First-principles data

[harmonic transition-state theory on RPBE//rev-vdW-DF2] dissociation of adsorbed Ni(CH2CHCH2)2 into adsorbed Ni(CH2CHCH2)(CH2CHCH) and H on Ni/Si-terminated NiSi(111) with 5.2 preadsorbed I atoms per nm², 1.16 nm² surface supercell (remark: the layer rearranges into a higher form than its reference, and a lower one may exist; may be too fast, as any rise to the separated fragments isn't counted; the reactant is unbound in this method, so this means little): log10 k_fwd (s⁻¹) at 200 °C = 3.8, log10 k_fwd (s⁻¹) at 300 °C = 5.5, log10 k_fwd (s⁻¹) at 400 °C = 6.7
[harmonic transition-state theory on optB88-vdW//rev-vdW-DF2] ScI3* dissociation to ScI2* and I* on the Al/Sc-terminated Al3Sc(111) surface at a preadsorbed CH3 coverage of 8.6 nm⁻², 1.16 nm² surface supercell (remark: the same calculation in rev-vdW-DF2 missed its lab check on clean surfaces' barriers; may be too fast, as any rise to the separated fragments isn't counted): log10 k_fwd (s⁻¹) at 200 °C = -6.6, log10 k_fwd (s⁻¹) at 300 °C = -3.3, log10 k_fwd (s⁻¹) at 400 °C = -1.0, log10(reaction probability per collision from the gas) at 300 °C, site blocking by the layer ignored = -6.5